Simulation summary

Formula, Symmetry, Case, Method, Remark, Result
Sr₃BaN₂FBr, P2/m, -, r2SCAN, doubtful, harmonic mean of the directional hole effective masses 4.454 m0
Mo₅S₃Se₇, Cm, -, LDA, -, harmonic mean of the directional hole effective masses 0.849 m0
V₃PO₇, R3m, -, r2SCAN, doubtful, harmonic mean of the directional hole effective masses 4.091 m0
SnK₂Br₄, C2/m, -, r2SCAN, -, harmonic mean of the directional hole effective masses 1.014 m0
W₂S₃Se, Cm, "two-dimensional (2D) nanosheet, layer count 2", rev-vdW-DF2, -, harmonic mean of the directional hole effective masses 1.202 m0
Al₂AgNa₃B₂S₈, C2, -, EV93, -, harmonic mean of the directional hole effective masses 1.243 m0; median optical excitation energy 6.843 eV
VLi₃O₄, P2/c, -, PBEsol, -, harmonic mean of the directional hole effective masses 1.341 m0
CdZnAs₂O₇, P1, -, r2SCAN, -, harmonic mean of the directional hole effective masses 1.800 m0
Pb2Cd2SnSe5, R-3m, -, r2SCAN, -, harmonic mean of the directional hole effective masses 0.481 m0
Al₄InAsSbP₃, Cm, -, PBEsol, -, harmonic mean of the directional hole effective masses 0.336 m0; InAl₄AsSb₄–InAl₄AsP₄ mixing energy (Imm2 endmembers as reference) 28.63 meV atom⁻¹
Ti₂In₂O₇, C2/m, -, WC, doubtful, harmonic mean of the directional hole effective masses 1.387 m0
Sn₂CaBr₆, C2/m, "two-dimensional (2D) nanosheet, layer count 3", r2SCAN-L, doubtful, harmonic mean of the directional hole effective masses 1.544 m0
RhCoAs₂S₂, P2₁, -, PBEsol, doubtful, harmonic mean of the directional hole effective masses 0.495 m0
InBN2, I-42d, -, MGGAC, doubtful, harmonic mean of the directional hole effective masses 0.916 m0
Rb₄CsBr₅, Immm, -, PBEsol, doubtful, harmonic mean of the directional hole effective masses 1.354 m0
Hg2MgBe2Se3Te2, Cm, -, mTASK, -, harmonic mean of the directional hole effective masses 0.488 m0; median optical excitation energy 6.234 eV
Li₂RbKTe₂, P4mm, -, r2SCAN+D3(BJ), doubtful, harmonic mean of the directional hole effective masses 0.833 m0
CsGaCl3, P-1, -, PBEsol, -, harmonic mean of the directional hole effective masses 1.889 m0; Hill shear modulus 2.91 GPa; aggregate Young's modulus Y (VRH) 7.76 GPa; Poisson's ratio νH in the Hill approximation 0.332; longitudinal sound speed in the polycrystalline material 1.960 km s⁻¹
PtSnHfS₆, Cm, -, r2SCAN+D3(BJ), doubtful, harmonic mean of the directional hole effective masses 1.215 m0
LiVSe2, R3m, -, PBEsol, -, harmonic mean of the directional hole effective masses 1.274 m0; Hill shear modulus 48.58 GPa; aggregate Young's modulus Y (VRH) 118.3 GPa; elastic stiffness coefficient c11 158.1 GPa; elastic stiffness coefficient c12 39.46 GPa
Zn₅MgCd₂Te₈, Cm, -, r2SCAN, -, harmonic mean of the directional hole effective masses 0.248 m0; CdZn₃Te₄–CdMg₃Te₄ mixing energy (Pmm2 endmembers as reference) 4.507 meV atom⁻¹
NiSrTeO₆, P312, -, r2SCAN+rVV10, -, harmonic mean of the directional hole effective masses 3.148 m0
Al₂Si₂S₃O₃, P1, -, r2SCAN, -, "harmonic mean of the directional hole effective masses 1.256 m0; Hill shear modulus 60.31 GPa; aggregate Young's modulus Y (VRH) 152.0 GPa; Poisson's ratio νH in the Hill approximation 0.260; longitudinal sound speed in the polycrystalline material 7.965 km s⁻¹; speed of sound (shear waves, polycrystal) 4.534 km s⁻¹"
HfP₂O₆F₂, P3̄m1, -, r2SCAN+D3(BJ)-ATM, doubtful, harmonic mean of the directional hole effective masses 2.243 m0